First-principles data

CaRa₂SeO₆ (space group No. 225), neutral Ra vacancy (V_Ra), 40-atom simulation cell, with respect to the elemental phases by PBEsol => defect formation energy 8.42 eV
Au15AgIn4 (space group P4/mmm), neutral Au-on-In antisite (site 1 of 2), 40-atom cell, from the pure elements by PBEsol => defect formation energy 0.41 eV
Rh₆SrGe₃Si (space group No. 187), neutral Ge antisite on the Rh site (Ge_Rh) (12-fold site), 33-atom simulation cell, with respect to the elemental phases by PET-OMat-S (machine-learned potential) => defect formation energy 1.27 eV
In₂ZnY (space group No. 123), neutral Y antisite on the In site (Y_In), 32-atom simulation cell, with respect to the elemental phases by HSE06 (remark: doubtful: it includes the strain energy of another functional's geometry) => defect formation energy 0.84 eV
HfRuPtSi2 (space group I-4m2), neutral Hf-on-Ru antisite, 45-atom cell, from the pure elements by r2SCAN => defect formation energy 1.75 eV
Pt₃Ir (space group No. 221), neutral interstitial H (Hᵢ), 32-atom host supercell, Ir-rich regime by LDA (remark: doubtful: it includes the strain energy of another functional's geometry) => defect formation energy 0.23 eV
AlCuLaSi₂ (space group No. 119), neutral Al vacancy (V_Al), 25-atom simulation cell, with respect to the elemental phases by PBEsol => defect formation energy 0.67 eV
AlGa₄Cu₃La₂ (space group No. 115), neutral Ga vacancy (V_Ga) (site 2 of 3), 30-atom simulation cell, with respect to the elemental phases by PBEsol => defect formation energy 2.11 eV